First-principles data

Cr4InMnSe8 in No. 216 by r2SCAN meta-GGA (remark: metallic, and in good metals electrons carry most of the heat) -> B/G 2.97, longitudinal elastic wave velocity (vl) 4.32 km/s, shear wave velocity 2.08 km/s, vm 2.34 km/s, Debye temperature θD 247 K, minimum lattice thermal conductivity 0.59 W m⁻¹ K⁻¹